Compound & Symmetry & System & Functional & Remark & Result \\
\hline
GaAs (gallium arsenide) & - & sodium atom occupying a gallium lattice site (NaGa), total magnetic moment 1 μB for q = -1 and 0 μB for q = -2 & DFT-HSE06 & other motions may carry the capture; from an extrapolated curve; such barriers missed their lab check, and real ones can be far lower & Marcus capture barrier (electron capture at charge -1) 0.34 eV \\
diamond cubic Si & Fd-3m & Sb on Si's site next to Te on Si's site, net spin 0 μB at charge +1 and 1 μB at charge 0 & HISS & it has rearranged away from the named sites; depends on the cell's size; such barriers missed their lab check, and real ones can be far lower & Marcus capture barrier (electron capture at charge +1) 0.01 eV \\
alpha-alumina & - & arsenic atom occupying an aluminum lattice site (AsAl), total magnetic moment 0 μB for q = -2 and 1 μB for q = -3 & DFT-HSE06 & one charge is never the lowest (negative U); from an extrapolated curve; such barriers missed their lab check, and real ones can be far lower & Marcus capture barrier (electron capture at charge -2) 0.32 eV \\
β-Ga2O3 & C2/m & N on O's site next to a vacancy of O, on the O site with 4 Ga neighbours at a mean 2.01 Å and the O site with 3 Ga neighbours at a mean 1.87 Å, net spin 0 μB at charge +3 and 1 μB at charge +2 & DD-r2SCAN & a lower electronic state was found; the pair isn't bound at some charges; the host also self-traps holes; from an extrapolated curve; such barriers missed their lab check, and real ones can be far lower & Marcus capture barrier (hole capture at charge +2) 0.28 eV \\
cubic yttrium oxide & Ia$\bar{3}$ & vanadium atom occupying an yttrium lattice site, 6-coordinate Y site, mean Y–O bond length 2.28 Å, spin-only moments 1 μB (charge +1) and 2 μB (charge 0) & DFT-HSE06 & a real capture probably passes through an excited state; the host also self-traps holes; such barriers missed their lab check, and real ones can be far lower & Marcus capture barrier (hole capture at charge 0) 0.39 eV \\
bixbyite In2O3 & Ia-3 & Hg on In's site, on the In site with 6 O neighbours at a mean 2.19 Å, net spin 1 μB at charge 0 and 0 μB at charge -1 & DFT-HSE06 & the host also self-traps holes; such barriers missed their lab check, and real ones can be far lower & Marcus capture barrier (hole capture at charge -1) 0.15 eV \\
low quartz (silica) & - & magnesium-fluorine pair (MgSi–FO), total magnetic moment 0 μB for q = +1 and 1 μB for q = 0 & DD-r2SCAN & it has rearranged away from the named sites; a lower electronic state was found; one vibration describes it poorly; such barriers missed their lab check, and real ones can be far lower & Marcus capture barrier (electron capture at charge +1) 0.46 eV; classical capture barrier from the configuration-coordinate curves (hole capture at charge 0) 1.03 eV; Marcus capture barrier (hole capture at charge 0) 0.33 eV \\
HfZrO4 & Pc & interstitial N, net spin 1 μB at charge 0 and 0 μB at charge -1 & DFT-r2SCAN & one vibration describes it poorly; the host also self-traps holes; such barriers missed their lab check, and real ones can be far lower & Marcus capture barrier (hole capture at charge -1) 0.02 eV \\
GaN (gallium nitride) & - & nitrogen-iron pair (N$_\text{i}$–Fe$_\text{Ga}$), M$_{tot}$ = 3 μ_B at q = +1, M$_{tot}$ = 4 μ_B at q = 0, metastable state at q = +1 & HISS & may be a broken-symmetry spin state; the carrier changes its orbital on the way; such barriers missed their lab check, and real ones can be far lower & Marcus capture barrier (electron capture at charge +1) 0.73 eV; classical capture barrier from the configuration-coordinate curves (hole capture at charge 0) 0.61 eV; Marcus capture barrier (hole capture at charge 0) 0.62 eV \\
HfO$_{2}$ (hafnium oxide) & Pca2$_{1}$ & carbon atom occupying an oxygen lattice site (CO), at the O site with 4 Hf neighbors (average distance 2.18 Å), spin moment 0 μB in the +2 charge state and 1 μB in the +1 charge state, with the +1 charge state in a metastable structure & DFT-r2SCAN & it has rearranged away from the named sites; such barriers missed their lab check, and real ones can be far lower & Marcus capture barrier (electron capture at charge +2) 0.01 eV; classical capture barrier from the configuration-coordinate curves (hole capture at charge +1) 1.75 eV; Marcus capture barrier (hole capture at charge +1) 1.61 eV \\
AlN (aluminum nitride) & - & vacancy-calcium pair (VAl–CaAl), M$_{tot}$ = 2 μ_B at q = -2, M$_{tot}$ = 1 μ_B at q = -3, metastable state at q = -2 & DD-r2SCAN & the pair isn't bound at some charges; the carrier changes its orbital on the way; such barriers missed their lab check, and real ones can be far lower & Marcus capture barrier (electron capture at charge -2) 2.18 eV; Marcus capture barrier (hole capture at charge -3) 1.74 eV \\
3C-SiC & F-43m & Zn on Si's site, net spin 3 μB at charge +1 and 2 μB at charge 0 & DFT-HSE06 & the carrier changes its orbital on the way; such barriers missed their lab check, and real ones can be far lower & Marcus capture barrier (electron capture at charge +1) 2.01 eV; Marcus capture barrier (hole capture at charge 0) 0.00 eV \\
monoclinic zirconia & P2$_{1}$/c & nickel atom occupying a zirconium lattice site (NiZr), total magnetic moment 1 μB for q = +1 and 2 μB for q = 0 & DFT-r2SCAN & the same atoms are lower as another defect; the spin is unsure; a lower electronic state was found; such barriers missed their lab check, and real ones can be far lower & Marcus capture barrier (electron capture at charge +1) 2.00 eV \\
GaSb (gallium antimonide) & - & antimony-site vacancy (VSb), total magnetic moment 0 μB for q = +1 and 1 μB for q = 0 & HISS & one charge is never the lowest (negative U); the carrier changes its orbital on the way; one vibration describes it poorly; such barriers missed their lab check, and real ones can be far lower & Marcus capture barrier (electron capture at charge +1) 0.01 eV; classical capture barrier from the configuration-coordinate curves (hole capture at charge 0) 0.08 eV; Marcus capture barrier (hole capture at charge 0) 0.06 eV \\
diamond-cubic Ge & Fd-3m & vacancy of Ge next to a vacancy of Ge, net spin 1 μB at charge -1 and 2 μB at charge -2 & HISS & the spin is unsure; the carrier changes its orbital on the way; such barriers missed their lab check, and real ones can be far lower & Marcus capture barrier (electron capture at charge -1) 0.39 eV \\
MgO (magnesium oxide) & - & manganese atom occupying a magnesium lattice site (MnMg), total magnetic moment 3 μB for q = +2 and 4 μB for q = +1 & DFT-HSE06 & the carrier changes its orbital on the way; such barriers missed their lab check, and real ones can be far lower & Marcus capture barrier (electron capture at charge +2) 1.72 eV; classical capture barrier from the configuration-coordinate curves (hole capture at charge +1) 0.00 eV; Marcus capture barrier (hole capture at charge +1) 0.00 eV \\
beta-Si3N4 & P63/m & O on N's site next to a vacancy of N, on the N site with 3 Si neighbours at a mean 1.73 Å and the N site with 3 Si neighbours at a mean 1.74 Å, net spin 0 μB at charge 0 and 1 μB at charge -1, in a metastable form at charge -1 & DFT-HSE06 & such barriers missed their lab check, and real ones can be far lower & Marcus capture barrier (electron capture at charge 0) 0.02 eV \\
A-type lanthanum oxide & - & carbon atom occupying an oxygen lattice site (CO), M$_{tot}$ = 1 μ_B at q = +3, M$_{tot}$ = 2 μ_B at q = +2, metastable state at q = +2 & DFT-HSE06 & one charge is never the lowest (negative U); a lower electronic state was found; the carrier changes its orbital on the way; such barriers missed their lab check, and real ones can be far lower & Marcus capture barrier (electron capture at charge +3) 0.00 eV \\
ZnO (zinc oxide) & - & vacancy-gallium pair (VO–GaZn), total magnetic moment 1 μB for q = +2 and 0 μB for q = +1 & DFT-r2SCAN & one charge is never the lowest (negative U); the pair isn't bound at some charges; one charge would lose its carrier to a band; from an extrapolated curve; such barriers missed their lab check, and real ones can be far lower & Marcus capture barrier (electron capture at charge +2) 0.04 eV; Marcus capture barrier (hole capture at charge +1) 0.25 eV \\